When CsCl-type BePd (r2SCAN structure) is calculated with r2SCAN + SOC (remark: the lattice has imaginary phonons at 295 K in one or more functionals), the Fermi velocity averaged over the Fermi surface is 8.59 ×10⁵ m/s.
When the gas-phase dissociative ionization e⁻ + SiCpF → SiF⁺ + Cp + 2 e⁻ is calculated with CCSD(T)//ωB97X-D3(BJ) (remark: not checked against measurements), the thermochemical threshold at 0 K is 10.62 eV.
When antimony-doped ZrO2 in the polar Pca2_1 phase, Sb on 6.25% of cation sites with compensating V_O on 1.56% of O sites (stress-free, one quasi-random Zr30Sb2O63 cell, single domain, axis 1 the long one and 3 along the polarization as counted from fluorite) is calculated with GGA-PBEsol (remark: not checked against measurements), the stiffness coefficient C44 is 78 GPa, the stiffness coefficient C55 is 78 GPa and the stiffness coefficient C66 is 107 GPa.
We ran LAK with a full core hole on r2SCAN geometries on an O atom (neighbours Ga at 1.83 Å (which has 4 O), Zn at 1.95 Å (4 O), In at 2.21 Å (6 O), Zn at 2.26 Å (4 O); 2.95 Å from the defect) at an O vacancy (charge 0; the missing O was bonded to 1 In, 1 Ga and 1 Zn; nearest metals Ga at 1.6 Å, Zn at 1.8 Å, In at 2.0 Å, Zn at 3.4 Å and Ga at 3.5 Å) in amorphous indium gallium zinc oxide with an atomic ratio of In:Ga:Zn = 1:2:1 (remark: such values missed their lab check; a learned potential made the glass) and found that its O K-edge onset energy relative to that of the same atom in the defect-free cell is -0.12 eV and its centre-of-gravity shift of the O K-edge absorption spectrum with respect to the same atom in the defect-free cell is 0.02 eV.
When the gas-phase dissociation Cu(acac)(NH3) → Cu(NH3) + acac (acac: acetylacetonato) is calculated with B2GP-PLYP-D3(BJ)//ωB97X-D3(BJ) (remark: not checked against measurements), the bond strength (BDE, 0 K) is 4.24 eV.
We ran GGA-PBEsol on H at an interstitial site (H_i) in cubic gallium phosphide (charge +1) and found that its minimum hydrogen–phosphorus separation r_min is 1.44 angstrom, its minimum hydrogen–gallium separation r_min is 1.89 angstrom, its H–Ga distance (2nd to 4th nearest Ga atoms) is 3.02 angstrom and its H–P distance (2nd to 4th nearest P atoms) is 3.14 angstrom.
We ran DFT-LDA on an anatase TiO2 supercell of 8 formula units with 2 Ti replaced by In and 1 O vacancy (lowest arrangement found, stress-free, space group P1, the ideal anatase cell's axes a ≤ b) (remark: the same calculation in r2SCAN+rVV10 missed its lab check; the anatase cell is probably only metastable; the anatase cell is partly reconstructed) and found that its soft-mode frequency along the a axis is 475 cm^-1, its soft phonon frequency for polarization along b is 300 cm^-1, its soft-mode frequency along the c axis is 238 cm^-1, its soft-mode dielectric strength normalised to the sum over all polar phonons (E ∥ a) is 0.09, its relative weight of the soft mode in the phonon part of the permittivity (E ∥ b) is 0.09 and its proportion of the ionic dielectric response along c arising from the soft phonon is 0.09.
When the reaction SiH2* → SiH* + H* on Si-terminated hexagonal MoSi2(10-11) is calculated with RPBE//rev-vdW-DF2 (remark: no saddle was found on the path), the Ea along the proposed path (from the adsorbed reactant) is 0.00 eV.
When Sc-doped antipolar o-HfO2 (Pbca), Sc on 6.25% of cation sites, 1.56% compensating and 3.12% uncompensated V_O as fractions of O sites (stress-free, one quasi-random Hf30Sc2O61 cell) is calculated with GGA-PBEsol (remark: not checked against measurements), the energy relative to the polar orthorhombic Pca2_1 phase is -13.4 meV per formula unit.
We ran ωB97X-D3(BJ) on gaseous SiBr2⁻ (doublet, anion of: dibromosilylene) and found that its ZPVE is 0.046 eV.
We ran r2SCAN meta-GGA on an O vacancy with added N near the interface of amorphous SiO2 on amorphous InGaZnO4 (model 2) (2.3 Å into the amorphous InGaZnO4 from interface 1) (remark: one site in one model; the glass itself may hold the carrier; includes a wider rearrangement of the stack; the same calculation in HSE06 missed its lab check) and found that its (+2/+1) charge transition level above the VBM of amorphous InGaZnO4 is 0.69 eV and its (+1/-1) charge transition level above the VBM of amorphous InGaZnO4 is 1.15 eV.
When gas-phase elimination of atomic bromine from RuBr2(CO)3⁺ yielding RuBr(CO)3⁺ is calculated with ωB97M-V//ωB97X-D3(BJ) (remark: not checked against measurements), the ΔE of dissociation at 0 K is 1.51 eV.
We ran ωB97X-D3(BJ) on the gas-phase reaction MoOCl4 + HOSiH2OSiH2OH → MoO(OSiH2OSiH2OH)Cl3 + HCl (second reactant: a molecular model of a pair of neighbouring silanols; surface modeled: silica) and found that its d(H–Cl) of the new bond in the second product is 1.28 angstrom and its BO_Mayer(H–Cl) of the new bond in product 2 is 0.99.
We ran GGA-PBEsol on V (space group Im-3m) (remark: not checked against measurements) and found that its ballistic conductance per unit area across the (001) plane is 2.28 ×10¹⁵ S/m², its ballistic conductance per unit area across the (110) plane is 2.20 ×10¹⁵ S/m², its ballistic conductance per unit area across the (111) plane is 2.20 ×10¹⁵ S/m² and its average Sharvin conductance per unit area over all plane orientations is 2.22 ×10¹⁵ S/m².
When the band of the Mo-Cl stretch of Cl bonded to Mo (mixed with the motion of the slab's own bonds; one mode per cell) at the reacting site after the step MoO2Cl2 → MoO2Cl* + Cl* on bare Si(100), with buckled dimers (p(2×2)) (1.2 nm² cell) is calculated with GGA-PBEsol (remark: the product may have lower forms; less sure, as it couples to atoms that were held), the ω_harm is 381 cm^-1.
We ran r2SCAN on PBEsol geometries on Cr randomly substituted for Si in trichromium silicide (space group #223) (6.2 per 100 lattice sites, or 25% of the Si sites) and found that its estimated relative weight of Cr states in the Fermi-level PDOS is 100 % and its estimated relative weight of Si states in the Fermi-level PDOS is 0.0 %.